Compound & Case & Functional & Remark & Result \\
\hline
amorphous SiO$_{2}$ with 4.1 OH/nm² & reaction [C7H5O2]* + Ru(tmm)(CO)3 → [C7H5O2]Ru(tmm)(CO)2* + CO (Ru(tmm)(CO)3 = tricarbonyl(trimethylenemethane)ruthenium) at a full inhibitor layer of benzoic acid (bound by PhCOOH + OH* → C7H5O2* + H2O; 3.4 per nm²), less one molecule per cell,, 1.45 nm² surface unit cell, gas-phase pressure of 10 Pa & transition-state theory on HSE06-D3(BJ)//r2SCAN+rVV10 & not checked against measurements; an unconfirmed saddle; one patch of a glass that a learned potential made; the slab has a lower form; with estimated vibrations & log10 of the net rate per site in s⁻¹, ignoring competing reactions (150 °C) -12.0; log10 of the net rate per site in s⁻¹, ignoring competing reactions (250 °C) -9.6; log10 of the net rate per site in s⁻¹, ignoring competing reactions (350 °C) -8.0 \\
β-Si3N4(0001) with 6.0 OH and 6.0 NH per nm², carrying the product of O-H* + MoCp2H2 → O-MoH(C5H5)2* + H2 & reaction MoH(C5H5)2* + H2 → MoH2(C5H5)* + CpH, 1.50 nm² cell, gas at 10 Pa & transition-state theory on rev-vdW-DF2//r2SCAN+rVV10 & not checked against measurements; the slab has a lower form; with estimated vibrations & log10 of the net rate per site in s⁻¹, ignoring competing reactions (150 °C) -20.9; log10 of the net rate per site in s⁻¹, ignoring competing reactions (250 °C) -16.5; log10 of the net rate per site in s⁻¹, ignoring competing reactions (350 °C) -13.4; log10 of the net rate per site in s⁻¹, ignoring competing reactions (450 °C) -11.3 \\